Computed values

At the DFT-r2SCAN level, Ba2TlNbO6 in #148 shows an elastic stiffness c11 of 1.39 GPa, an elastic stiffness c12 of 332.8 GPa, an elastic stiffness c13 of 95.51 GPa, an elastic stiffness c33 of 218.0 GPa and an elastic stiffness c44 of -46.44 GPa. According to RPA@r2SCAN, HfAuAg in I4mm (remark: doubtful: it includes the strain energy of another functional's geometry) has a formation energy per atom of -0.27 eV per atom. At the DFT (LDA) level, Ga4TeSe3 in #186 (+1.5% strain applied along the [1-100] axis) shows a calculated lowest direct band-gap energy E_dir of 0.257 eV. According to DFT-HSE06, ZrSnO4 in #109 has a volume of 12.5 Å³/atom.